{"compound": "intermetallic HfAuAg", "space_group": "P4/nmm", "system": "neutral Ag vacancy (VAg), cell size N_atoms = 24", "method": "r²SCAN", "DOS within ~0.4 eV of EF [states/eV per atom]": 0.405}
{"compound": "Ti4SiC2S", "space_group": "P-6m2", "system": "neutral Si vacancy (VSi), 32 atoms per supercell, pure elements as reference", "method": "optB88-vdW", "remark": "doubtful: it includes the strain energy of another functional's geometry", "ΔEf [eV]": 1.89}
{"compound": "scandium iron silicide Sc2Fe3Si", "space_group": "P63/mmc", "system": "(10-10) surface, 12.7 Å thick film", "method": "r²SCAN", "magnetic moment per atom [Bohr magnetons per atom]": 0.99}
{"compound": "intermetallic AgCu4", "space_group": "P4/nmm", "system": "(110) surface, 7.6 Å thick film", "method": "EAM (force field)", "E_surf [J/m²]": 1.17}
{"compound": "intermetallic Au4InSn2", "space_group": "Pbam", "method": "MACE-MPA-0 (machine-learned potential)", "remark": "doubtful: it relaxed to a cell whose proportions differ from the given one's by over 8%", "formation enthalpy [eV atom⁻¹]": -0.12}
{"compound": "gadolinium palladium antimonide GdPdSb", "space_group": "P63mc", "method": "BEEF-vdW", "calculated Eg [eV]": 0.00}
{"compound": "hafnium silicide Hf5Si3", "space_group": "P63/mcm", "system": "Al-on-Hf substitution (AlHf) (8-fold site), substituted fraction x = 1/20", "method": "PET-OMat-S (machine-learned potential)", "substitution energy [eV]": 0.93}
{"compound": "L12 Pd3Sn", "space_group": "Pm-3m", "system": "Cr substituting for Sn, 1 in 8", "method": "optB88-vdW", "remark": "doubtful: the moment doesn't fit the electron count, so bands are partly filled on this k-mesh", "calculated HOMO-LUMO energy gap ΔEHL [eV]": 0.000}
{"compound": "intermetallic RhCu3Ga3", "space_group": "P63/m", "system": "(0001) surface, 4.1 Å thick film", "method": "HSE06", "calculated Eg [eV]": 0.00}
{"compound": "intermetallic TiCo4Ni4", "space_group": "I4/mmm", "method": "PBEsol+DMFT", "largest long-lived d-shell local moment in the paramagnetic state [Bohr magnetons]": 0.724, "largest instantaneous d-shell magnetic moment [Bohr magnetons]": 1.609, "QP mass enhancement": 2.061}
{"compound": "intermetallic Sc2Pt2Ga", "system": "film, in (100) orientation,, ca. 8 Å thick, in the ordered crystal's own setting, outermost Ga sites occupied by Al", "method": "optPBE-vdW", "E_vac − EF [eV]": 4.37}
{"compound": "intermetallic V3Cr5", "space_group": "Cmmm", "system": "neutral antisite vanadium on the Cr sublattice (site 3 of 3), V-rich environment, 32 atoms per supercell", "method": "HSE06", "remark": "doubtful: it includes the strain energy of another functional's geometry", "ΔEf [eV]": 0.01}
{"compound": "potassium rubidium lithium telluride KRb3Li4Te4", "space_group": "I4mm", "method": "PBEsol", "bulk modulus K [GPa]": 20}
{"compound": "intermetallic Pt2Sn3", "space_group": "P63/mmc", "system": "Sc-on-Pt substitution (ScPt), 8.33% Sc-doped", "method": "PBEsol", "DOS within ~0.4 eV of EF [states/eV per atom]": 0.378}
{"compound": "intermetallic RuPt4Pd", "space_group": "P4/mmm", "method": "HSE06", "calculated Eg [eV]": 0.00}
{"compound": "Hf2AsP", "space_group": "P63/mmc", "method": "PBEsol", "DOS within ~0.4 eV of EF [states/eV per atom]": 0.237}
{"compound": "Y2PdGa", "space_group": "P4/mmm", "system": "(110) surface, 7.4 Å film", "method": "r²SCAN", "E_vac − EF [eV]": 3.41}
{"compound": "Ge13C", "space_group": "I-4m2", "method": "BEEF-vdW", "DOS within ~0.4 eV of EF [states/eV per atom]": 0.086}
{"compound": "AgCd2InSe4", "space_group": "I-42m", "system": "Hg substituting for Ag, 1 in 4", "method": "LDA", "remark": "doubtful: it includes the strain energy of another functional's geometry", "substitution energy [eV]": 0.45}
{"compound": "TaW2Mo", "space_group": "Fm-3m", "system": "(110) surface, 6.7 Å film", "method": "PBEsol", "calculated Eg [eV]": 0.00}
{"compound": "scandium manganese palladium germanide Sc3Mn2PdGe3", "space_group": "Amm2", "system": "(010) surface, 11.3 Å thick film", "method": "r²SCAN", "remark": "not the ground state", "magnetic moment per atom [Bohr magnetons per atom]": 0.91}
{"compound": "tetragonal Ag2CdI4", "space_group": "I-42m", "system": "(101) surface, 17.0 Å thick film", "method": "HSE06", "calculated Eg [eV]": 3.18}
{"compound": "intermetallic Co6Ni3Cu", "space_group": "Amm2", "method": "PBEsol", "DOS within ~0.2 eV of EF [states/eV per atom]": 0.999, "spin polarization near the Fermi level [%]": -67.41, "GH [GPa]": 104.0, "aggregate Young's modulus Y (VRH) [GPa]": 271.2, "maximum spin magnetic moment on a single atom [Bohr magnetons]": 1.694, "νH": 0.304}
{"compound": "scandium silver zirconium selenide ScAgZrSe4", "space_group": "Imma", "system": "neutral Zr vacancy (VZr), cell size N_atoms = 28", "method": "r²SCAN", "calculated largest Eg near the Fermi energy [eV]": 0.496, "calculated HOMO-LUMO energy gap ΔEHL [eV]": 0.000}